Computed values

Calculations on TiSi₂O₆ (C222) with PBE0 yield a calculated direct gap Eg,dir of 6.895 eV.
With DFT (PBEsol), we obtain for ordered AlP₀.₅As₀.₅ (R3m) (on the lattice of Ga2PAs) a bulk elastic modulus of 84 GPa.
Calculations on BaLu₂Ni₂O₇ (C2/m) with PBE+U yield a cell length a of 5.521 Å, a lattice parameter b of 19.37 Å, a lattice constant c of 5.446 Å and a β (conventional cell) of 90.30 °.
Calculations on ordered CsTa₀.₅Nb₀.₅O₃ (P4/mmm) with WC yield a formation energy per atom of -2.4 eV/atom.